* Pd2Ga [Pnma]: LDA magnetization M 0.00 μ_B/atom
* DyNbN2 [P63/mmc]: PBEsol, fully quasi-harmonic full-QHA αV/3 at 300 K (PBEsol) 5.4 10⁻⁶/K
* ZnBN [R-3m]: r2SCAN+rVV10 calculated band-gap energy 0.00 eV
* LiCuO [I4/mmm]: r²SCAN mass per unit volume 4.27 g/cm³, E_coh per atom 4.07 eV/atom